compound	case	theory	result
Sc-doped wurtzite GaN with Sc on 33.3% of cation sites	(0001) film, biaxial strain ε = -2%, one Ga32Sc16N48 quasirandom cell, lowest-lying unconstrained +P to −P path found, 48 f.u.	r2SCAN+rVV10	VTS per cation 24.49 Å³; c/a (TS) 1.673; calculated bandgap (at the transition state) 2.65 eV
Lu-doped zinc-blende Al0.75Sc0.25N (12.5% of cations replaced)	stress-free, Al30Sc12Lu6N48 SQS supercell, one configuration	r2SCAN+rVV10	V per cation 23.99 Å³
Nb- and N-doped o-ZrO2 (Pca2₁), Nb on 12.5% of cation sites and N on 6.25% of anion sites	stress-free cell, one SQS of composition Zr28Nb4O60N4, uniform +P to -P reversal, polar ↔ spacer layers	r2SCAN+rVV10	VTS per cation 33.94 Å³; calculated bandgap (at the transition state) 3.00 eV
(Zn, O)-codoped Al0.75Sc0.25N in the layered hexagonal structure (buckling fixed at zero, 4.17% cation and 4.17% anion substitution, respectively)	stress-free, Al34Sc12Zn2N46O2 SQS supercell, one configuration	r2SCAN+rVV10	V per cation 21.33 Å³; c/a 1.257
antipolar Pbca phase of HfO2	εxx = εyy = -1% referred to the polar phase's (101) plane, this phase's own lowest-energy orientation	r2SCAN+rVV10	V per cation 32.61 Å³; (σxx + σyy)/2 with z along the plane normal, tensile positive -3.0 GPa
Si-substituted Pca2₁ ZrO2, 6.25% of cation sites	(001) film, εxx = εyy = -2%, single SQS cell (Zr30Si2O64)	r2SCAN+rVV10	V per cation 32.97 Å³; average polar anion displacement relative to the fluorite structure 0.234 Å; (σxx + σyy)/2 with z along the plane normal, tensile positive -8.5 GPa
Lu/Ta co-substituted Pca2₁ HfO2 (Lu on 12.5% of cation sites, Ta on 12.5% of cation sites)	stress-free, Hf24Lu4Ta4O64 SQS supercell, one configuration	r2SCAN+rVV10	V per cation 33.24 Å³; average polar anion displacement relative to the fluorite structure 0.286 Å
La-doped wurtzite AlN with La on 8.33% of cation sites	(0001) film, εxx = εyy = +3%, single SQS cell (Al44La4N48)	r2SCAN+rVV10	V per cation 23.09 Å³; c/a 1.518; average internal cell parameter u, in units of c 0.3919; (σxx + σyy)/2 with z along the plane normal, tensile positive 10.7 GPa
tetragonal (P42/nmc) Hf0.5Zr0.5O2 doped with 6.25 at.% Ti (cation basis)	lattice-matched to the polar phase's (001) plane under -2% biaxial strain, own minimum-energy orientation, cation disorder from a single Hf15Zr15Ti2O64 SQS	r2SCAN+rVV10	V per cation 32.24 Å³; (σxx + σyy)/2 with z along the plane normal, tensile positive -9.1 GPa
tetragonal ZrO2 (P42/nmc) whose cation sites are 3.12% Y and 3.12% Sc and whose O sites are 1.56% vacant for charge compensation	stress-free, Zr30YScO63 SQS supercell, one configuration	r2SCAN+rVV10	V per cation 33.56 Å³
Al/Ta co-substituted Pca2₁ HfO2 (Al on 3.12% of cation sites, Ta on 3.12% of cation sites)	0 GPa, one Hf30AlTaO64 quasirandom supercell, spatially uniform +P to −P switching, cross-plane oxygen motion through Pbcm	r2SCAN+rVV10	VTS per cation 32.05 Å³; calculated bandgap (at the transition state) 4.26 eV
ZrO2 in the polar orthorhombic Pca2_1 structure doped with Ge at 3.12% of cation sites and containing uncompensated O vacancies at 3.12% of O sites	0 GPa, one Zr31GeO62 quasirandom supercell, spatially uniform +P to −P switching, cross-plane oxygen motion through Pbcm	r2SCAN+rVV10	VTS per cation 32.98 Å³; calculated bandgap (at the transition state) 2.36 eV